First-principles data

an O vacancy with added 2 F near the interface of amorphous Hf0.5Zr0.5O2 on amorphous SiO2, 1.2 Å into the amorphous Hf0.5Zr0.5O2 from interface 1; DFT-r2SCAN (remark: one site in one model; shallow levels aren't counted; includes a wider rearrangement of the stack); stable defect charge from VBM to CBM of amorphous Hf0.5Zr0.5O2: 0.00 e